Computed values

With LC-ωPBE-D3(BJ)/SMD//B3LYP-D4, we obtain for aqueous oxidation of a corner SiF-Si linkage in an H-terminated 10-atom Si cluster that represents the (111) surface, by H₂O₂ in the presence of NH₃ (3 extra waters included explicitly, relative to the preassociated etchant at 1 M, multistep oxidation path) (remark: this method missed its lab check; the change with temperature is unreliable) a decadic logarithm of the Eyring–Polanyi rate per bond in s⁻¹ at 80 °C with the pre-formed etchant complex at 1 mol dm⁻³ of 3.1.
Calculations on an O atom (bonded to 2 In and 1 Ga at 1.89 to 2.15 Å) in amorphous indium gallium zinc oxide with an atomic ratio of In:Ga:Zn = 3:2:1 (pristine, quenched model 6) with HSE06 on r²SCAN geometries (remark: such values missed their lab check; a learned potential made the glass) yield a ¹⁷O quadrupole coupling C_Q (eQV_zz/h) of 5.72 MHz.
Calculations on the gas-phase formation of SiBrCl₃ and HCl from SiCl₄ and HBr by protonolysis with PW6B95-D3(BJ)//ωB97X-D3(BJ) yield a 298 K reaction enthalpy of 6.4 kJ/mol.
Calculations on a freestanding 0.87-nm-thick (0001)-oriented thin film of tantalum disilicide (TaSi₂) [P6₂22, hexagonal] (4-layer slab) with PBEsol on rescaled r²SCAN geometries yield a density of states at the Fermi level of 0.668 states/(eV atom).